Simulation summary

wolframite-type scandium orthotantalate by HSE12s (remark: without LO-TO splitting) -> highest Γ-point phonon frequency 859 cm⁻¹
ordered Cd<sub>0.4</sub>Zn<sub>0.6</sub>S<sub>0.4</sub>Se<sub>0.6</sub> (R3m, rhombohedral) by DFT (r2SCAN) (remark: without LO-TO splitting) -> highest Γ-point phonon frequency 324 cm⁻¹
ordered PbS<sub>0.25</sub>Se<sub>0.75</sub> (P4/mmm, tetragonal) by DFT (r2SCAN) (remark: without LO-TO splitting) -> highest Γ-point phonon frequency 175 cm⁻¹
PbBi<sub>2</sub>HfO<sub>6</sub> (R3, rhombohedral) by DFT-PBEsol (remark: without LO-TO splitting) -> highest Γ-point phonon frequency 599 cm⁻¹
InAl3P2Sb2 (P-4m2), on the lattice of InGa3P2Sb2 by PET-OMat-S (machine-learned potential) (remark: without LO-TO splitting) -> highest Γ-point phonon frequency 373 cm⁻¹
argon (Pm-3n, cubic), P = 6 GPa by rVV10 (remark: without LO-TO splitting) -> highest Γ-point phonon frequency 267 cm⁻¹
PdRuF<sub>6</sub> (R-3, rhombohedral), biaxially strained by +0.5% in the (0001) plane by DFT (r2SCAN) (remark: without LO-TO splitting) -> highest Γ-point phonon frequency 579 cm⁻¹
ordered In<sub>0.5</sub>Ga<sub>0.5</sub>P<sub>0.5</sub>As<sub>0.5</sub> (Pmm2, orthorhombic) by DFT-PBEsol (remark: without LO-TO splitting) -> highest Γ-point phonon frequency 335 cm⁻¹
Cu<sub>2</sub>MnSiSe<sub>4</sub> (I-42m, tetragonal), same cell size and shape as Cu<sub>2</sub>CdSiSe<sub>4</sub> by PET-OMat-S+D3(BJ) (machine-learned potential) (remark: without LO-TO splitting) -> highest Γ-point phonon frequency 379 cm⁻¹
B2 AuZn (Pm-3m, cubic) by DFT (r2SCAN) (remark: without LO-TO splitting) -> highest Γ-point phonon frequency 136 cm⁻¹
TiCoCuIn (F-43m, cubic) by DFT (r2SCAN) (remark: without LO-TO splitting) -> highest Γ-point phonon frequency 233 cm⁻¹
Co<sub>2</sub>NiSi<sub>3</sub>P<sub>6</sub> (C2, monoclinic), biaxially strained by +2.4% in the (010) plane by DFT-PBEsol (remark: without LO-TO splitting) -> highest Γ-point phonon frequency 511 cm⁻¹
Ag<sub>2</sub>Cu<sub>3</sub>Ge (R-3m, rhombohedral) by DFT-PBEsol (remark: without LO-TO splitting) -> highest Γ-point phonon frequency 334 cm⁻¹
ordered Hg<sub>0.5</sub>Mg<sub>0.5</sub>Se<sub>0.75</sub>Te<sub>0.25</sub> (P-4m2, tetragonal), biaxially strained by -1.6% in the (100) plane by DFT (LDA) (remark: without LO-TO splitting) -> highest Γ-point phonon frequency 295 cm⁻¹
spinel MgV<sub>2</sub>O<sub>4</sub>, +1.6% [001] uniaxial strain, lateral dimensions fixed by SevenNet-0 (machine-learned potential) (remark: not the ground state; without LO-TO splitting) -> highest Γ-point phonon frequency 581 cm⁻¹
AuZn5 (P-62m), -1% biaxial strain in the (0001) plane by hybrid DFT (HSE06) (remark: without LO-TO splitting) -> highest Γ-point phonon frequency 198 cm⁻¹
RbKZnSn (P2<sub>1</sub>/m, monoclinic), biaxially strained by +1.2% in the (001) plane by DFT-PBEsol (remark: without LO-TO splitting) -> highest Γ-point phonon frequency 234 cm⁻¹
AgSc<sub>2</sub>In (P4/mmm, tetragonal), same cell size and shape as MgSc<sub>2</sub>In by PET-OMat-S (machine-learned potential) (remark: without LO-TO splitting) -> highest Γ-point phonon frequency 213 cm⁻¹
Th<sub>2</sub>NAsO (P3m1, trigonal), biaxially strained by +0.5% in the (0001) plane by DFT (r2SCAN) (remark: without LO-TO splitting) -> highest Γ-point phonon frequency 491 cm⁻¹
Cs<sub>2</sub>MoOBr<sub>5</sub> (I4mm, tetragonal), same cell size and shape as Cs<sub>2</sub>MoOCl<sub>5</sub> by DFT-PBEsol (remark: without LO-TO splitting) -> highest Γ-point phonon frequency 949 cm⁻¹
IrAlO<sub>4</sub> (I4<sub>1</sub>md, tetragonal) by hybrid DFT (HSE06) (remark: without LO-TO splitting) -> highest Γ-point phonon frequency 799 cm⁻¹
Y<sub>2</sub>AlSi<sub>2</sub> (Immm, orthorhombic), biaxially strained by +1% in the (001) plane by DFT (r2SCAN) (remark: without LO-TO splitting) -> highest Γ-point phonon frequency 352 cm⁻¹
YHfN<sub>2</sub> (R-3m, rhombohedral) by DFT-PBEsol (remark: without LO-TO splitting) -> highest Γ-point phonon frequency 561 cm⁻¹
Sc<sub>2</sub>FeRuIn<sub>2</sub> (Amm2, orthorhombic), +2.4% axial strain in the [100] direction by SOGGA (remark: without LO-TO splitting) -> highest Γ-point phonon frequency 284 cm⁻¹